Calculated properties

Crystal, Symmetry, Case, Method, Remark, Energy of formation [eV]
HfZrTi2Si8, Cm, "point defect Hf_i^0, 24-atom cell, from the pure elements", r2SCAN, doubtful: a label or description may not fit the structure that was computed, 4.20
Sn3PtSe8, P-3m1, "neutral Se vacancy (site 3 of 4), 36-atom cell, from the pure elements", PET-OMat-S (machine-learned potential), doubtful: it includes the strain energy of another functional's geometry, 1.56